formula; space group; system; lab value; method; remark; result
orthorhombic K₂TlCl₃; Immm; -; -; DFT-HSE06; -; volume 33 Å³/atom
La6GaSb2; P-62m; (10-10) surface, 22.1 Å film; -; r2SCAN+D3(BJ)-ATM+SOC; -; theoretical band gap 0.0 eV
zinc-blende InP; -; Pd substitutional on In, 1/16 substitution; -; MS-B86bl; doubtful: it includes the strain energy of another functional's geometry; substitution energy 1.8 eV
rhombohedral Ag₆TeO₈; R-3; neutral interstitial Ag, 30-atom host supercell, chemical potentials taken from the elemental phases; -; DFT-HSE06; doubtful: it includes the strain energy of another functional's geometry; formation energy 0.8 eV
rhombohedral Ru₅Ni; R32; (10-10) facet, 4.0-Å-thick slab; -; DFT-PBEsol; -; work function 4.6 eV
tetragonal Ca₄SnP; P4/mmm; (101) facet, 16.4-Å-thick slab; -; r2SCAN+SOC; doubtful: it includes the strain energy of another functional's geometry; surface energy 0.5 J/m2
monoclinic Rh₄Co; C2/m; (001) facet, 5.6-Å-thick slab; -; DFT-PBEsol; -; net magnetic moment 0.5 μB/atom
cubic K₂NaGaH₆; Fm-3m; -; -; PBEsol+D3(BJ); -; mean electron effective mass 0.34 m_e
high-pressure δ-V₂O₅; -; Cl substitutional on O (site 1 of 3), 3.33% Cl substitution; undoped V2O5 (Pmmn): band gap = 2.3 eV; DFT-HSE06; -; "theoretical widest gap near the Fermi level 1.510 eV; theoretical gap between filled and empty levels 0.956 eV; largest spin moment on one atom 0.567 μB"
monoclinic YScAl₄N₆; Pm; -; -; DFT-PBEsol; -; "hole mass (harmonic mean over directions) 0.424 m_e; energy of mixing from YSc5N6 and YAl5N6 in the P2/m structure 85.77 meV/atom"
inverse Heusler Mn₂CoGe; F-43m; Pb substitutional on Ge, 1/8 substitution; -; DFT-PBEsol; doubtful; substitution energy 2.7 eV
hexagonal Ca₂Ni₁₂P₇; P-6; Sr substitutional on Ca (15-fold site), 1/4 substitution; -; r2SCAN+SOC; -; density of states within about 0.4 eV of the Fermi level 0.539 states/eV per atom
rhombohedral Zr₂Fe₃Ni; R-3m; neutral Fe-on-Zr antisite, 24-atom host supercell, chemical potentials taken from the elemental phases; -; mBEEF; "not the ground state; doubtful: it includes the strain energy of another functional's geometry"; formation energy 0.2 eV
MnCo3Al2; P4/mmm; (101) surface, 5.4 Å film; -; DFT-r2SCAN; doubtful; surface energy 2.5 J/m2
orthorhombic ordered Cd₀.₅Zn₀.₅O; Pna2₁; (010) facet, 3.4-Å-thick slab; -; HLE16; -; theoretical band gap 2.9 eV
chalcopyrite CuGaSe₂; -; Hf substitutional on Ga, 25% Hf substitution; -; PBEsol+SOC; doubtful; "net spin moment of the cell 0.107 μB; largest spin moment on one atom 0.036 μB"
rhombohedral AgCrTe₂; R-3m; (11-20) facet, 5.9-Å-thick slab; -; r2SCAN+rVV10; -; surface energy 0.6 J/m2
VSnS2Se2; P2/m; sheet, 1 layer; -; MS0; -; net magnetic moment 0.1 μB/atom
tetragonal ordered Li₂S₀.₅Se₀.₅; P4/mmm; neutral S vacancy, 48-atom host supercell, chemical potentials taken from the elemental phases; -; DFT-r2SCAN; -; formation energy 5.3 eV
tetragonal Mg₂Zr₂Cd; I4/mmm; -; -; DFT-PBEsol; -; volume 21 Å³/atom
AlSCl; -; neutral Al vacancy in a sheet, 36 atoms/cell; -; DFT-PBEsol; doubtful; ionization energy 7.8 eV
hexagonal MgAg₆Al; P-6m2; neutral Ag vacancy (site 2 of 2), 24-atom host supercell, chemical potentials taken from the elemental phases; -; DFT-r2SCAN; -; formation energy 0.8 eV
monoclinic LaFe₄Al₈; C2/m; Ga substitutional on Al (10-fold site), 1/16 substitution; -; DFT-PBEsol; -; "density of states within about 0.4 eV of the Fermi level 0.624 states/eV per atom; spin polarisation near the Fermi level -32.00 %; net spin moment of the cell 11.24 μB; largest spin moment on one atom 1.555 μB"
tetragonal ScRu₄Sn₆; I-42m; (001) facet, 14.6-Å-thick slab; -; DFT-r2SCAN; -; surface energy 1.6 J/m2
monoclinic SrCu₁₂; C2/m; neutral interstitial Sr, 26 atoms/cell; -; BEEF-vdW; -; density of states within about 0.4 eV of the Fermi level 0.333 states/eV per atom
tetragonal Pt₄NiPd₃Ge₄; I-42m; -; -; PET-OMat-S (machine-learned potential); -; highest zone-centre vibration of the computed cell 277.4 cm⁻¹
tetragonal V₂Pd₃; I4/mmm; (110) facet, 7.6-Å-thick slab; -; DFT-PBEsol; -; surface energy 2.4 J/m2
trigonal TlMnAlF₆; P312; -; -; DD-r2SCANH; -; "theoretical widest gap near the Fermi level 8.291 eV; theoretical gap between filled and empty levels 8.291 eV; largest spin moment on one atom 4.691 μB"
MgZr3Pt2PdIn2; Amm2; -; -; DFT-PBEsol; -; bulk modulus 140 GPa
trigonal Ca₂CdO₃; P-3m1; (10-10) facet, 11.7-Å-thick slab; -; DFT-r2SCAN; -; theoretical band gap 1.2 eV
monoclinic K₂RuF₂Cl₄; C2/m; neutral Ru vacancy, 36 atoms/cell; -; DFT-r2SCAN; -; largest shift of a host atom 1.094 Å
orthorhombic TaVSi; Pnma; (001) facet, 7.8-Å-thick slab; -; DFT (LDA); -; work function 4.4 eV